Simulation summary

* Cl substituting for Si at the coincidence interface of C54 TiSi2(001) with two sheets of graphene, one solute atom per 0.59 nm², matched at 1:4 surface cells, rotated by 0.1°, graphene strained by -2.8% and -3.4%, with a the shortest axis and c the longest: rev-vdW-DF2 (remark: the same calculation in r2SCAN missed its lab check; an idealized interface, with no sites tried inside the graphene) Rice-Wang change in the work of separation per solute atom (negative if embrittling) (solute on the TiSi2 fracture surface) -0.91 eV